Calculations on atomic site-swapping disorder in cubic trinickel aluminide (Ni3Al) (space group Pm-3m, #221) (Bragg–Williams order parameter 0.00, with 1 for perfect order and 0 for complete disorder, initialized ferromagnetically) with GGA-PBEsol yield a typical nearest-neighbor distance d(Al–Al) of 2.59 Å, a typical distance d(Al–Ni) to the closest Ni atom of 2.39 Å and a typical nearest-neighbor distance d(Ni–Ni) of 2.44 Å.